Simulation summary

Calculations on the B–vacancy complex (BAl–VN) in aluminium nitride (charge 0, Cs symmetry) with PBEsol at r2SCAN's lattice yield a mean distance from B to 3 N neighbours (for the defect's B) of 1.597 Å.